crystal & space group & system & theory & remark & formation enthalpy [eV per atom] \\
\hline
Ba$_2$Al & #189 & - & MS-B86bl & - & -0.04 \\
ordered CdAl$_{0.5}$In$_{1.5}$O$_4$ & #166 & - & MACE-MPA-0 (machine-learned potential) & - & -1.82 \\
Rh$_2$Co$_8$Pt & #12 & - & GGA-PBEsol & - & 0.03 \\
ordered InSe$_{0.75}$S$_{0.25}$ & - & sheet & vdW-DF-C09 & - & -0.47 \\
Hf$_2$TlC MAX phase & - & - & r²SCAN & - & -0.75 \\
TaNb$_2$WC$_4$ & #160 & - & r²SCAN & - & -0.48 \\
ordered Sr$_{0.5}$Ca$_{0.5}$Ge$_2$O$_5$ & #1 & - & MACE-MPA-0 (machine-learned potential) & - & -2.22 \\
Rh3Sn & P63/mmc & - & r2SCAN+SOC & - & -0.26 \\
ordered In$_{0.25}$Ga$_{0.75}$Se$_{0.875}$S$_{0.125}$ & #8 & sheet, 1 ML & rVV10 & - & -0.48 \\
ScPtAgZn & #216 & - & r²SCAN & - & -0.65 \\
ordered W$_{0.5}$Mo$_{0.5}$S$_{0.5}$Te$_{1.25}$Se$_{0.25}$ & #8 & - & HSE06+D3(BJ) & doubtful: it includes the strain energy of another functional's geometry & -0.43 \\
K3ScH6 & C2/m & - & r2SCAN+rVV10 & - & -0.38 \\